DFT results

Task: estimate the LAK on r2SCAN geometries result for AlSb (F-43m) with Ge replacing 3.12% of the Al atoms (5.4×10²⁰ cm⁻³) (periodically arranged neutral impurities, cell dimensions from r2SCAN+rVV10 for the undoped crystal, no spin-orbit interaction) (remark: not checked against measurements).
Answer: percentage contribution of germanium to the conduction band minimum (CBM) 3.6 % and minority-spin CBM minus majority-spin CBM 0.025 eV